Calculated properties

K(NH3)OH (C2/m) was studied in r2SCAN + SOC, where its spin-splitting energy ΔE (VB) equals 0.00 meV, its α (VB spin splitting) equals 0.00 eV Å, its spin splitting Δ_CB equals 0.00 meV and its coefficient α of the linear-in-k spin splitting in the conduction band equals 0.00 eV Å.
Within r2SCAN + SOC, FrGaHP3O10 (C2) is found to have a spin-splitting energy ΔE (VB) of 14 meV, an α (VB spin splitting) of 0.05 eV Å and a spin splitting Δ_CB of 0.00 meV.
Within r2SCAN + SOC, Li3LaI6 (C2) is found to have a spin-splitting energy ΔE (VB) of 0.00 meV and a spin splitting Δ_CB of 3 meV.
Within r2SCAN + SOC, K4RhIr3S8 (R-3m) is found to have a spin-splitting energy ΔE (VB) of 0.00 meV, an α (VB spin splitting) of 0.00 eV Å, a spin splitting Δ_CB of 0.00 meV and a coefficient α of the linear-in-k spin splitting in the conduction band of 0.00 eV Å.
Within r2SCAN + SOC, K2N2Se (C2/c) is found to have a spin-splitting energy ΔE (VB) of 0.00 meV, an α (VB spin splitting) of 0.00 eV Å, a spin splitting Δ_CB of 0.00 meV and a coefficient α of the linear-in-k spin splitting in the conduction band of 0.00 eV Å.
Within r2SCAN + SOC, C4H9CaCl2N3O11 (P-1) is found to have a spin-splitting energy ΔE (VB) of 0.00 meV, an α (VB spin splitting) of 0.00 eV Å, a spin splitting Δ_CB of 0.00 meV and a coefficient α of the linear-in-k spin splitting in the conduction band of 0.00 eV Å.
Within r2SCAN + SOC, Tl2PbTe2 (R-3m) is found to have a spin-splitting energy ΔE (VB) of 0.00 meV, an α (VB spin splitting) of 0.00 eV Å, a spin splitting Δ_CB of 0.00 meV and a coefficient α of the linear-in-k spin splitting in the conduction band of 0.00 eV Å.
HfI2Cl2 (P2/c) was studied in r2SCAN + SOC, where its spin-splitting energy ΔE (VB) equals 0.00 meV, its α (VB spin splitting) equals 0.00 eV Å, its spin splitting Δ_CB equals 0.00 meV and its coefficient α of the linear-in-k spin splitting in the conduction band equals 0.00 eV Å.
Within r2SCAN + SOC, Fr2H2Po (C2/c) is found to have a spin-splitting energy ΔE (VB) of 0.00 meV, an α (VB spin splitting) of 0.00 eV Å, a spin splitting Δ_CB of 0.00 meV and a coefficient α of the linear-in-k spin splitting in the conduction band of 0.00 eV Å.
PbIn2Br2Cl2 (C2/m) was studied in r2SCAN + SOC, where its spin-splitting energy ΔE (VB) equals 0.00 meV, its α (VB spin splitting) equals 0.00 eV Å, its spin splitting Δ_CB equals 0.00 meV and its coefficient α of the linear-in-k spin splitting in the conduction band equals 0.00 eV Å.
LaAlMoO6 (P312) was studied in r2SCAN + SOC, where its spin-splitting energy ΔE (VB) equals 17 meV, its α (VB spin splitting) equals 0.19 eV Å and its spin splitting Δ_CB equals 0.00 meV.
Cs2Pt3Se4 (Fmmm) was studied in r2SCAN + SOC, where its spin-splitting energy ΔE (VB) equals 0.00 meV, its α (VB spin splitting) equals 0.00 eV Å, its spin splitting Δ_CB equals 0.00 meV and its coefficient α of the linear-in-k spin splitting in the conduction band equals 0.00 eV Å.
Within r2SCAN + SOC, TlSc(BO3)2 (R-3) is found to have a spin-splitting energy ΔE (VB) of 0.00 meV, an α (VB spin splitting) of 0.00 eV Å, a spin splitting Δ_CB of 0.00 meV and a coefficient α of the linear-in-k spin splitting in the conduction band of 0.00 eV Å.
BaSr3Zr4Se12 (Pm) was studied in r2SCAN + SOC, where its spin-splitting energy ΔE (VB) equals 0.00 meV and its spin splitting Δ_CB equals 0.00 meV.
C9H12N2O3S (P-1) was studied in r2SCAN + SOC, where its spin-splitting energy ΔE (VB) equals 0.00 meV, its α (VB spin splitting) equals 0.00 eV Å, its spin splitting Δ_CB equals 0.00 meV and its coefficient α of the linear-in-k spin splitting in the conduction band equals 0.00 eV Å.
Within r2SCAN + SOC, Ba2SiS4 (Ama2) is found to have a spin-splitting energy ΔE (VB) of 0.00 meV and a spin splitting Δ_CB of 1 meV.
Within r2SCAN + SOC, C12H30I4N2 (C2/m) is found to have a spin-splitting energy ΔE (VB) of 0.00 meV, an α (VB spin splitting) of 0.00 eV Å, a spin splitting Δ_CB of 0.00 meV and a coefficient α of the linear-in-k spin splitting in the conduction band of 0.00 eV Å.
Within r2SCAN + SOC, SrBi2Al2O7 (R32) is found to have a spin-splitting energy ΔE (VB) of 28 meV and a spin splitting Δ_CB of 33 meV.
Within r2SCAN + SOC, FrHg3F7 (C2/m) is found to have a spin-splitting energy ΔE (VB) of 0.00 meV, an α (VB spin splitting) of 0.00 eV Å, a spin splitting Δ_CB of 0.00 meV and a coefficient α of the linear-in-k spin splitting in the conduction band of 0.00 eV Å.
C10H12N2O11S2U (P-1) was studied in r2SCAN + SOC, where its spin-splitting energy ΔE (VB) equals 0.00 meV, its α (VB spin splitting) equals 0.00 eV Å, its spin splitting Δ_CB equals 0.00 meV and its coefficient α of the linear-in-k spin splitting in the conduction band equals 0.00 eV Å.
Within r2SCAN + SOC, Fr4HgBi2 (R-3m) is found to have a spin-splitting energy ΔE (VB) of 0.00 meV, an α (VB spin splitting) of 0.00 eV Å, a spin splitting Δ_CB of 0.00 meV and a coefficient α of the linear-in-k spin splitting in the conduction band of 0.00 eV Å.
double perovskite Cs2KBiF6 was studied in r2SCAN + SOC, where its spin-splitting energy ΔE (VB) equals 0.00 meV, its α (VB spin splitting) equals 0.00 eV Å, its spin splitting Δ_CB equals 0.00 meV and its coefficient α of the linear-in-k spin splitting in the conduction band equals 0.00 eV Å.
BiCoS (P213) was studied in r2SCAN + SOC, where its spin-splitting energy ΔE (VB) equals 180 meV and its spin splitting Δ_CB equals 22 meV.
Within r2SCAN + SOC, W3MoTe2Se6 (P-6m2) is found to have a spin-splitting energy ΔE (VB) of 390 meV and a spin splitting Δ_CB of 20 meV.
Within r2SCAN + SOC, Cs2Li2SiSe4 (P-1) is found to have a spin-splitting energy ΔE (VB) of 0.00 meV, an α (VB spin splitting) of 0.00 eV Å, a spin splitting Δ_CB of 0.00 meV and a coefficient α of the linear-in-k spin splitting in the conduction band of 0.00 eV Å.
Within r2SCAN + SOC, TlNO3-III (Pnma) is found to have a spin-splitting energy ΔE (VB) of 0.00 meV, an α (VB spin splitting) of 0.00 eV Å, a spin splitting Δ_CB of 0.00 meV and a coefficient α of the linear-in-k spin splitting in the conduction band of 0.00 eV Å.
KLi2AsS4 (I-42m) was studied in r2SCAN + SOC, where its spin-splitting energy ΔE (VB) equals 16 meV and its spin splitting Δ_CB equals 0.00 meV.
C7H7N3O2S (P-1) was studied in r2SCAN + SOC, where its spin-splitting energy ΔE (VB) equals 0.00 meV, its α (VB spin splitting) equals 0.00 eV Å, its spin splitting Δ_CB equals 0.00 meV and its coefficient α of the linear-in-k spin splitting in the conduction band equals 0.00 eV Å.
Within r2SCAN + SOC, SrSnBr4 (P2/m) is found to have a spin-splitting energy ΔE (VB) of 0.00 meV, an α (VB spin splitting) of 0.00 eV Å, a spin splitting Δ_CB of 0.00 meV and a coefficient α of the linear-in-k spin splitting in the conduction band of 0.00 eV Å.
Within r2SCAN + SOC, CaAsP (Cc) is found to have a spin-splitting energy ΔE (VB) of 8 meV and a spin splitting Δ_CB of 6 meV.
Within r2SCAN + SOC, C16H15IN2 (P-1) is found to have a spin-splitting energy ΔE (VB) of 0.00 meV, an α (VB spin splitting) of 0.00 eV Å, a spin splitting Δ_CB of 0.00 meV and a coefficient α of the linear-in-k spin splitting in the conduction band of 0.00 eV Å.
Within r2SCAN + SOC, SrAl2O4 (Pnma) is found to have a spin-splitting energy ΔE (VB) of 0.00 meV, an α (VB spin splitting) of 0.00 eV Å, a spin splitting Δ_CB of 0.00 meV and a coefficient α of the linear-in-k spin splitting in the conduction band of 0.00 eV Å.